Calculated properties

## NiNb$_5$ (space group Cmmm, no. 65), ε$_{biax}$ = -1% in the (001) plane
PBEsol results
lowest optical phonon at the zone centre (negative if imaginary): 100.2 cm⁻¹

## Mg$_2$Pd$_2$Sc (space group P-3m1, no. 164)
PET-OMAD-S (machine-learned potential) results
lowest optical phonon at the zone centre (negative if imaginary): 118.8 cm⁻¹

## Pt$_2$Mo (space group Immm, no. 71)
optB88-vdW results
lowest optical phonon at the zone centre (negative if imaginary): 107.7 cm⁻¹

## AsCl$_2$Br (space group P1, no. 1)
r²SCAN+D3(BJ) results
lowest optical phonon at the zone centre (negative if imaginary): 48.37 cm⁻¹

## NbScO$_4$ (space group F-43m, no. 216)
PBEsol results
lowest optical phonon at the zone centre (negative if imaginary): 47.80 cm⁻¹
mean electronic relative permittivity: 2.558
long-wavelength refractive index (mean over directions): 1.599
birefringence (extraordinary less ordinary index): 0.000

## Mo$_5$Ti$_2$Ta (space group I4/mmm, no. 139)
PET-OMat-S (machine-learned potential) results
lowest optical phonon at the zone centre (negative if imaginary): 139.3 cm⁻¹

## CuGa3P2S2 (space group P-4m2)
HSE06 results
lowest optical phonon at the zone centre (negative if imaginary): 74.93 cm⁻¹

## AuK$_2$As (space group Cmcm, no. 63)
PET-OMAD-S+D3(BJ) (machine-learned potential) results
lowest optical phonon at the zone centre (negative if imaginary): 52.08 cm⁻¹

## Zn$_4$ScSr (space group Pmmm, no. 47), using the CaScZn$_4$ cell parameters
PBEsol results
lowest optical phonon at the zone centre (negative if imaginary): 90.41 cm⁻¹

## NaLiCdO2 (space group P3m1)
r²SCAN+D4 results
lowest optical phonon at the zone centre (negative if imaginary): 120.8 cm⁻¹
mean electronic relative permittivity: 3.864
long-wavelength refractive index (mean over directions): 1.966

## Ni$_3$Fe (space group I4/mmm, no. 139)
r2SCAN results
lowest optical phonon at the zone centre (negative if imaginary): 199.3 cm⁻¹

## KNa2SbO4 (space group I-42m)
PET-OMAD-S (machine-learned potential) results
lowest optical phonon at the zone centre (negative if imaginary): 104.9 cm⁻¹
mean lattice thermal conductivity at 300 K: 1.785 W/(m K)
lattice thermal conductivity across the c axis at 300 K: 2.064 W/(m K)
lattice thermal conductivity along the c axis at 300 K: 1.225 W/(m K)
mean lattice thermal conductivity at 300 K with a single isotope of each element: 1.786 W/(m K)

## VCo3Al2 (space group P4/mmm)
PET-OMat-S (machine-learned potential) results
lowest optical phonon at the zone centre (negative if imaginary): 150.1 cm⁻¹

## AlTa$_8$ (space group I4/mmm, no. 139), ε$_{biax}$ = +1% in the (001) plane
r2SCAN results
lowest optical phonon at the zone centre (negative if imaginary): 60.77 cm⁻¹

## In2SnBi2 (space group C2/m)
PBEsol results
lowest optical phonon at the zone centre (negative if imaginary): 21.32 cm⁻¹

## Zr2PtPd (space group Amm2)
HSE06 results
lowest optical phonon at the zone centre (negative if imaginary): 100.4 cm⁻¹

## Ag2Ge4Sb5As (space group Cm)
r2SCAN results
lowest optical phonon at the zone centre (negative if imaginary): 36.63 cm⁻¹

## Bi$_3$Rb$_3$Te$_2$SSe$_3$ (space group Cm, no. 8)
HSE06 results
lowest optical phonon at the zone centre (negative if imaginary): 28.79 cm⁻¹

## B19 AuTi (space group Pmma, no. 51)
PBEsol results
lowest optical phonon at the zone centre (negative if imaginary): 77.28 cm⁻¹

## Hf5Pt3 (space group P-4m2)
r2SCAN results
lowest optical phonon at the zone centre (negative if imaginary): 61.66 cm⁻¹

## ZnHg$_2$Mg$_2$S$_5$ (space group R3m, no. 160)
PBEsol results
lowest optical phonon at the zone centre (negative if imaginary): 20.08 cm⁻¹

## C$_9$Si (space group R3m, no. 160)
PBEsol results
lowest optical phonon at the zone centre (negative if imaginary): 226.7 cm⁻¹

## chalcopyrite ZnSnN2 (space group I-42d)
PBEsol results
lowest optical phonon at the zone centre (negative if imaginary): 136.6 cm⁻¹

## SnMgO$_2$ (space group I4mm, no. 107)
HSE06+D3 results
lowest optical phonon at the zone centre (negative if imaginary): 221.2 cm⁻¹